{"compound": "amorphous Sn0.45Zn0.35In0.2O1.55", "method": "r2SCAN+rVV10", "remark": "a learned potential made the glass", "density [g/cm³]": 6.448, "Young's modulus [GPa]": 121, "mean coordination of the cations": 5.34, "mean bond length [Å]": 2.070, "formation energy [eV/atom]": -1.72}
{"compound": "amorphous Ge27S28Sb20Se25", "method": "r2SCAN with HSE06's shift", "remark": "a learned potential made the glass", "refractive index at 1550 nm": 3.057}
{"compound": "amorphous Ge0.5Se0.3S0.2", "method": "r2SCAN with HSE06's shift", "remark": "a learned potential made the glass", "refractive index at 1550 nm": 3.498}
{"compound": "amorphous Se54Si46", "method": "r2SCAN+rVV10", "remark": "a learned potential made the glass", "density [g/cm³]": 3.222, "Young's modulus [GPa]": 28.1, "mean coordination": 2.92, "mean bond length [Å]": 2.316, "formation energy [eV/atom]": -0.272}
{"compound": "amorphous Al0.63Zr0.3Ti0.07O1.685", "method": "r²SCAN", "remark": "a learned potential made the glass", "static dielectric constant": 13.9}
{"compound": "amorphous Al0.41Hf0.36Zr0.23OxNy (N/(N+O) = 0.38)", "method": "r2SCAN+rVV10", "remark": "a learned potential made the glass", "density [g/cm³]": 6.491, "Young's modulus [GPa]": 157, "mean coordination of the cations": 5.30, "mean bond length [Å]": 2.041, "formation energy [eV/atom]": -2.70}
{"compound": "amorphous Ge16Se12Te72", "method": "r2SCAN with HSE06's shift", "remark": "a learned potential made the glass", "refractive index at 1550 nm": 4.187}
{"compound": "amorphous As22Ga18S60", "method": "r2SCAN+rVV10", "remark": "a learned potential made the glass", "density [g/cm³]": 3.188, "Young's modulus [GPa]": 23.7, "mean coordination": 2.73, "mean bond length [Å]": 2.283, "formation energy [eV/atom]": -0.324}
{"compound": "amorphous As15Ge47S9Te29", "method": "r2SCAN with HSE06's shift", "remark": "a learned potential made the glass", "refractive index at 1550 nm": 4.629}
{"compound": "amorphous Ge22Sb9Se24Te45", "method": "r2SCAN+rVV10", "remark": "a learned potential made the glass", "density [g/cm³]": 5.198, "Young's modulus [GPa]": 20.7, "mean coordination": 2.59, "mean bond length [Å]": 2.623, "formation energy [eV/atom]": -0.0388}
{"compound": "amorphous Si0.62Sr0.38OxNy (N/(N+O) = 0.06)", "method": "r2SCAN with HSE06's shift", "remark": "a learned potential made the glass", "theoretical Tauc gap [eV]": 5.73, "refractive index at 633 nm": 1.626}
{"compound": "amorphous Ge46Si22Te32", "method": "r2SCAN with HSE06's shift", "remark": "a learned potential made the glass; this method failed a lab check: Tauc gap, between like materials", "theoretical Tauc gap [eV]": 0.550}
{"compound": "amorphous Al40Ti38La22 oxide", "method": "r2SCAN+rVV10", "remark": "a learned potential made the glass", "density [g/cm³]": 4.338, "Young's modulus [GPa]": 119, "mean coordination of the cations": 5.57, "mean bond length [Å]": 2.064, "formation energy [eV/atom]": -3.41}
{"compound": "amorphous Ta60La40 oxide", "method": "r2SCAN with HSE06's shift", "remark": "a learned potential made the glass", "theoretical Tauc gap [eV]": 4.96, "refractive index at 633 nm": 2.059}
{"compound": "amorphous Si0.6Al0.35Y0.05OxNy (N/(N+O) = 0.46)", "method": "r2SCAN+rVV10", "remark": "a learned potential made the glass", "density [g/cm³]": 3.059, "Young's modulus [GPa]": 167, "mean coordination of the cations": 4.21, "mean bond length [Å]": 1.796, "formation energy [eV/atom]": -2.16}
{"compound": "amorphous Ge16S23Sb21Se40", "method": "r2SCAN with HSE06's shift", "remark": "a learned potential made the glass; this method failed a lab check: Tauc gap, between like materials", "theoretical Tauc gap [eV]": 1.84}
{"compound": "amorphous Si0.39B0.16C0.45 (density 2.474 g/cm³)", "method": "r²SCAN", "remark": "a learned potential made the glass", "static dielectric constant": 11.6}
{"compound": "amorphous In67Ga25Si8 oxide", "method": "r2SCAN with HSE06's shift", "remark": "a learned potential made the glass", "refractive index at 633 nm": 2.020}
{"compound": "amorphous Ta0.79Sr0.21O2.185", "method": "r2SCAN+rVV10", "remark": "a learned potential made the glass", "density [g/cm³]": 7.197, "Young's modulus [GPa]": 79.2, "mean coordination of the cations": 6.08, "mean bond length [Å]": 2.134, "formation energy [eV/atom]": -3.13}
{"compound": "amorphous N37Si36C16H11 at 2.983 g/cm³", "method": "r2SCAN with HSE06's shift", "remark": "a learned potential made the glass; this method failed a lab check: refractive index", "refractive index at 633 nm": 2.218}
{"compound": "Co71P10Si19 glass", "method": "r²SCAN", "remark": "a learned potential made the glass", "density [g/cm³]": 7.645, "mean coordination": 12.0, "mean bond length [Å]": 2.485, "formation energy [eV/atom]": -0.172}
{"compound": "amorphous Ge15Se13Te72", "method": "r2SCAN+rVV10", "remark": "a learned potential made the glass", "density [g/cm³]": 5.364, "Young's modulus [GPa]": 19.0, "mean coordination": 2.41, "mean bond length [Å]": 2.673, "formation energy [eV/atom]": 0.0408}
{"compound": "amorphous Hf0.66Zr0.24Al0.1OxNy (N/(N+O) = 0.16)", "method": "r²SCAN", "remark": "a learned potential made the glass", "static dielectric constant": 20.8}
{"compound": "amorphous Si0.58B0.28Zr0.14OxNy (N/(N+O) = 0.07)", "method": "r2SCAN+rVV10", "remark": "a learned potential made the glass", "density [g/cm³]": 2.662, "Young's modulus [GPa]": 66.6, "mean coordination of the cations": 3.93, "mean bond length [Å]": 1.658, "formation energy [eV/atom]": -2.79}
{"compound": "amorphous In0.5Zn0.3Sn0.2O1.45", "method": "r2SCAN+rVV10", "remark": "a learned potential made the glass", "density [g/cm³]": 6.436, "Young's modulus [GPa]": 105, "mean coordination of the cations": 5.20, "mean bond length [Å]": 2.092, "formation energy [eV/atom]": -1.71}
{"compound": "amorphous Sn60Al35In5 oxide", "method": "r2SCAN with HSE06's shift", "remark": "a learned potential made the glass", "theoretical Tauc gap [eV]": 2.77, "refractive index at 633 nm": 1.961}
{"compound": "amorphous Ge21Sn12Se67", "method": "r2SCAN+rVV10", "remark": "a learned potential made the glass", "density [g/cm³]": 4.478, "Young's modulus [GPa]": 17.4, "mean coordination": 2.63, "mean bond length [Å]": 2.445, "formation energy [eV/atom]": -0.230}
{"compound": "amorphous Al0.5Si0.3Zr0.2O1.75", "method": "r2SCAN+rVV10", "remark": "a learned potential made the glass", "density [g/cm³]": 3.404, "Young's modulus [GPa]": 109, "mean coordination of the cations": 4.62, "mean bond length [Å]": 1.841, "formation energy [eV/atom]": -3.19}
{"compound": "amorphous Ge16S18Se55Te11", "method": "r2SCAN+rVV10", "remark": "a learned potential made the glass", "density [g/cm³]": 4.064, "Young's modulus [GPa]": 14.0, "mean coordination": 2.33, "mean bond length [Å]": 2.369, "formation energy [eV/atom]": -0.0616}
{"compound": "amorphous Fe64Y20Co16", "method": "r²SCAN", "remark": "a learned potential made the glass", "density [g/cm³]": 6.708, "mean coordination": 12.1, "mean bond length [Å]": 2.775, "formation energy [eV/atom]": 0.0741}
{"compound": "amorphous Ge14Sb6Se12Te68", "method": "r2SCAN with HSE06's shift", "remark": "a learned potential made the glass; this method failed a lab check: Tauc gap, between like materials", "theoretical Tauc gap [eV]": 0.764}
{"compound": "amorphous Co60Hf20Ti10W10", "method": "r²SCAN", "remark": "a learned potential made the glass", "density [g/cm³]": 11.36, "mean coordination": 12.4, "mean bond length [Å]": 2.700, "formation energy [eV/atom]": -0.0310}